Simulation summary

Crystal; Case; Functional; Remark; Result
amorphous HfO2 with 6.7 OH per 100 Å² of surface; "reaction O-[C3H9Si]* + GaMe3 → O-GaMe2* + [C3H9Si]Me (GaMe3 = trimethylgallium) at a full inhibitor layer of (dimethylamino)trimethylsilane (bound by SiMe3(NMe2) + H* → SiC3H9* + C2H7N; 2.5 per nm²), 1.19 nm² cell, gas at 10 Pa"; transition-state theory on ωB97M-V//r²SCAN+rVV10; "not checked against measurements; one patch of a glass that a learned potential made; with estimated vibrations"; log10 k_fwd (k_fwd in s⁻¹, adsorbed reactant) at 250 °C -12.0
bare (0001) face of ruthenium; "bis(diethylamino)silane adsorbed on a full inhibitor layer of butanethiol (bound by BuSH → C4H9S* + ½ H2; 5.7 per nm²), less one molecule per cell,, 1.57 nm² cell"; r²SCAN+rVV10; -; "d(Si_mol···H_inh), shortest 3.05 angstrom; height of the precursor's Si relative to the undisturbed layer's topmost non-H atom 1.3 angstrom; q_Bader of the adsorbed molecule 0.01 e"
bare TiN(100) slab; "Mo(CO)6 adsorbed on a full inhibitor layer of acetylacetone (enol) (bound by Hacac → C5H7O2* + ½ H2; 3.4 per nm²), less one molecule per cell,, 1.78 nm² cell"; transition-state theory on r²SCAN+rVV10; "not checked against measurements; with estimated vibrations"; common logarithm of k_des in s⁻¹ for the molecularly adsorbed species leaving intact at 150 °C 12.7
amorphous SiO2 with 4.1 OH per nm²; "reaction [C2H3O2]* + RuCpEt(CO)2 → [C2H3O2]Ru(C5H5)Et(CO)* + CO (RuCpEt(CO)2 = dicarbonyl(cyclopentadienyl)(ethyl)ruthenium) at a full inhibitor layer of acetic acid (bound by AcOH + OH* → C2H3O2* + H2O; 3.4 per nm²), less one molecule per cell,, 1.45 nm² cell"; r²SCAN+rVV10; "an unconfirmed saddle; one patch of a glass that a learned potential made; the slab has a lower form"; "Bader atomic charge of the O atom taking part in the reaction, at the transition state -1.20 e; Bader atomic charge of the Ru atom taking part in the reaction, at the transition state 0.93 e; Bader atomic charge of the C atom taking part in the reaction, at the transition state 0.97 e"
bare (111) face of copper; "reaction HfCl4 → HfCl4* (between the inhibitors) at a full inhibitor layer of p-toluidine (bound by toluidine → C7H8N* + ½ H2; 4.0 per nm²), less one molecule per cell,, 1.48 nm² cell, gas at 10 Pa"; transition-state theory on optB88-vdW//r²SCAN+rVV10; "not checked against measurements; from a constrained structure, not a true saddle; the inhibitors move aside, over an unknown barrier; the top may be a constrained point on the way into the layer; with estimated vibrations"; "Arrhenius E_a of the reaction from the adsorbed state at 250 °C 0.70 eV; log10 k_fwd (k_fwd in s⁻¹, adsorbed reactant) at 250 °C 6.4; log10(k_−1/s⁻¹) for the reverse step at 250 °C -4.1; log10 of the reaction probability per impingement at T = 250 °C -5.0"
a-Si3N4 with 4.3 NH2/nm² and 4.3 NH/nm²; "reaction [C2H3O2]* + MoCp2H2 → H* + [C2H3O2]MoH(C5H5)2 (MoCp2H2 = bis(cyclopentadienyl)dihydridomolybdenum) at a full inhibitor layer of acetic acid (bound by AcOH + NH2* → C2H3O2* + NH3; 4.3 per nm²), less one molecule per cell,, 1.16 nm² cell"; ωB97M-V//r²SCAN+rVV10; "not checked against measurements; a higher saddle may lie on the way; an unconfirmed saddle; its edge-sharing tetrahedra may be unusually reactive; one patch of a glass that a learned potential made; the slab has a lower form"; "apparent barrier (transition state vs. separated reactants) 2.15 eV; activation barrier from the adsorbed state 3.16 eV"
bare W(110); "reaction MoO2Br2 → MoO2Br2* (between the inhibitors) at a full inhibitor layer of butanethiol (bound by BuSH → C4H9S* + ½ H2; 6.1 per nm²), less one molecule per cell,, 1.48 nm² cell"; rev-vdW-DF2//r²SCAN+rVV10; "not checked against measurements; the adsorbed precursor is ionized, so this holds only at about one per cell; the inhibitors move aside, over an unknown barrier; the reference layer relaxed to a lower form; the top may be a constrained point on the way into the layer"; activation barrier from the adsorbed state 0.67 eV